Calculated properties

formula  symmetry  case  functional  remark  result
acetic acid attack in water that cleaves the Zr–O bond of a Zr(OH)3-OZr(OH)3 cluster used to model ZrO2  -  3 further explicit waters, etchant at 1 mol/L, a path on which the metal first binds the new group  ωB97M-V/C-PCM//B3LYP-D4  this method missed its lab check; in ωB97M-V/SMD it lies below a neighboring minimum, so is no barrier from that side; includes the metal's uptake of water; the metal may hold too few waters; forms with a further bridge, which can be much lower, were left out  Gibbs energy of the second transition state relative to the separated reactants (H transfer, 25 °C) -124.1 kJ/mol
Si  Fd-3m  thallium replacing silicon at the Shockley partial of 90° character, Burgers vector 1/6⟨112⟩, line along ⟨110⟩, glide plane (111), core structure: glide set, with the double-period reconstruction, one defect per 15.4 Å of line  r²SCAN  this method missed its lab check  binding energy to the dislocation (positive if they attract, Fermi level 0.07 eV above the valence band) 0.74 eV; binding energy to the dislocation (positive if they attract, Fermi level 0.59 eV above the valence band) 0.77 eV
amorphous oxide with a metal composition of In:Ga:Zn = 10:1:1  -  In atom (bonded to 6 O; 2.67 Å from the defect) at interstitial H (charge -1; as a hydroxyl; nearest metals In at 2.7 Å, In at 2.8 Å, Zn at 2.9 Å, In at 3.2 Å and In at 3.3 Å)  r²SCAN  such values missed their lab check, which had only other elements; a learned potential made the glass; it may ionize in a larger cell; metals trap two of the electrons, and in HSE06 such forms are almost never as stable as charge +1  quadrupole coupling C_Q of ¹¹⁵In 183 MHz; field-gradient asymmetry η 0.66
Rh  Fm-3m  (111) cleavage through a layer of substitutional P on Rh sites, 4.0 P per nm² or 1 per 4 primitive cells of the plane, neutral cell, cut between atomic planes 2.19 Å apart  RPBE on rescaled r2SCAN geometries  the same calculation in r2SCAN missed its lab check  change in the relaxed work of separation per P atom (its segregation energy from the crystal to the new surface, negative if it embrittles) -1.21 eV; relative change in the relaxed work of separation (from the pure crystal's) -20.7 %
reaction of adsorbed Hf(NH3)I2 to give adsorbed Hf(NH2)(HI)I on a slab of HfN(100) terminated by Hf/N  -  -  optB88-vdW//rev-vdW-DF2  the same calculation in rev-vdW-DF2 missed its lab check; only an estimate, as no saddle converged  activation barrier from the adsorbed reactant 1.54 eV
amorphous gallium zinc oxide (Ga:Zn = 1:2 in atomic ratio) with interstitial hydrogen  -  156-atom sample no. 6  HSE06 + transition-state theory with r2SCAN prefactors  a learned potential made the glass; the activation energy is too high, to judge by measurements  log10 of the defect's diffusivity in cm²/s (charge +1, at 100 °C) -15.2; log10 of the defect's diffusivity in cm²/s (charge +1, at 200 °C) -12.3; log10 of the defect's diffusivity in cm²/s (charge +1, at 300 °C) -10.4; log10 of the defect's diffusivity in cm²/s (charge +1, at 400 °C) -9.1
reactant complex of the gas-phase abstraction Ir(acac)(CO)2 + F → Ir(CH3C(O)CHC(CH2)O)(CO)2 + HF  -  doublet; acac: acetylacetonate  ωB97X-D3(BJ)  -  entropy at 298 K and 1 bar relative to the separated reactants -118.5 J/(mol K); Ir-F distance (additional bond between the two reactants) 2.06 Å; Ir-F Mayer bond order (additional bond between the two reactants) 0.62; total Hirshfeld charge on the first reactant's atoms 0.37 e; net spin population on the first reactant's atoms 0.80
OH-terminated α-cristobalite SiO2(101), 4.9 single SiOH/nm²  -  reaction O-H* + Ni(dmamp)2 → O-Ni(dmamp)* + Hdmamp (first ligand exchange; dmamp = 1-dimethylamino-2-methyl-2-propoxo), 1.63 nm² cell  ωB97M-V//r2SCAN+rVV10  r2SCAN+rVV10 missed its lab check on barriers; a higher saddle may lie on the way; a lower path may exist; a spin crossing wasn't calculated  activation barrier (from the adsorbed state) 0.36 eV; transition-state energy (relative to the separated reactants) -1.50 eV; reverse barrier (from the adsorbed products) 0.23 eV; overall barrier (largest rise from any state to a later one, desorption included) 1.36 eV
Re  P63/mmc  free-standing 3.11 nm thick (10-10) film, 26 atomic layers, both faces Re-terminated and cut 0.80 Å above the next layer, 300 K, current along [1-210]  PBEsol on rescaled r2SCAN geometries  not checked against measurements  ballistic conductance per width 39.1 G₀/nm; ballistic conductance per cross-sectional area 0.978 ×10¹⁵ S/m²; ratio to the bulk's ballistic conductance per area 0.846; ratio to the bulk's conductivity (at the same constant relaxation time) 0.697
B4C  Cm  interstitial argon, with the pure elements as reservoirs  rev-vdW-DF2 with HSE06 band edges  a lower state may be missing; the guest may have taken a host atom's site; not checked against measurements  formation energy with Fermi level in mid gap 10.84 eV; most stable charge with Fermi level in mid gap 0.00 e
m-HfO2(-111) surface with mixed hydroxylation, 2.3 bridging and 2.3 terminal OH per nm²  -  reaction O-H* + O-Ti(OiPr)3* → (O)2Ti(OiPr)2* + iPrOH (later ligand exchange; following O-H* + Ti(OiPr)4 → O-Ti(OiPr)3* + iPrOH; the grafted Ti is bonded to two O of the surface), 1.31 nm² cell  r2SCAN+rVV10  -  Bader charge of the reacting H atom at the transition state 0.64 e; Bader charge of the reacting Ti atom at the transition state 2.26 e
gaseous SiMe3(NHMe)  -  name: trimethyl(methylamino)silane  binary-encounter-Bethe (BEB) theory on G0W0 levels//ωB97X-D3(BJ)  this method missed its lab check  peak total electron-impact ionization cross section 18.9 Å²
InGaZnO4 with an amorphous structure  -  Zn atom (bonded to 4 O; 3.66 Å from the defect) at an O vacancy with one H 4.0 Å away (charge -1; as H on metal; the missing O was bonded to 1 In, 1 Ga and 1 Zn; the metals nearest to the vacant site are Ga at 1.4 Å, In at 1.7 Å, Zn at 2.2 Å, Zn at 3.3 Å and In at 3.5 Å)  HSE06 on r2SCAN geometries  such values missed their lab check; a learned potential made the glass; metals trap two of the electrons, and in HSE06 such forms are almost never as stable as charge +1  quadrupole coupling C_Q of ⁶⁷Zn -24.0 MHz
cubic BAs  F-43m  Cr on B's site, net spin 3 μB at charge 0 and 4 μB at charge -1  HSE06  such energies were too low in their lab check  vertical emission energy if radiative (electron capture at charge 0) 0.54 eV; vertical photoionization energy (electron release from charge -1) 0.87 eV; vertical emission energy if radiative (hole capture at charge -1) 0.95 eV; vertical photoionization energy (hole release from charge 0) 1.28 eV
a-InGaO (In:Ga = 2:1)  -  O atom (bonded to 4 In; 3.81 Å from the defect) at an O vacancy holding one H (charge -1; as H on metal; the missing O was bonded to 2 In and 1 Ga; nearest metals Ga at 1.6 Å, In at 1.9 Å, In at 2.4 Å, In at 3.1 Å and Ga at 3.1 Å)  r²SCAN  such values missed their lab check; a learned potential made the glass; metals trap two of the electrons, and in HSE06 such forms are almost never as stable as charge +1  quadrupole coupling C_Q of ¹⁷O 1.77 MHz; field-gradient asymmetry η 0.29
cubic diamond (C)  -  beryllium on a lattice site paired with beryllium on a lattice site, charge +1, spin 1/2, about Cs symmetry, nucleus: C with 4 C at 1.54 Å, 2.45 Å from the atom with the most spin, mean of 2 alike  HSE06  -  principal ¹³C hyperfine value (smallest in size) 9.72 MHz; principal ¹³C hyperfine value (middle in size) 9.80 MHz; principal ¹³C hyperfine value (largest in size) 23.2 MHz; core-polarization part of the isotropic ¹³C hyperfine coupling -4.43 MHz